Calculations on a sheet of WMoSe3Te (P2/m) (2 layers) with MACE-MPA-0+D3(BJ) (machine-learned potential) yield a cleavage energy E_cl of 0.56 J/m2. Calculations on a substitutional silver impurity at the tin site (Ag_Sn) in rock-salt SeSn (1 in 16) with r²SCAN (remark: doubtful: it includes the strain energy of another functional's geometry) yield a substitution energy of 0.38 eV.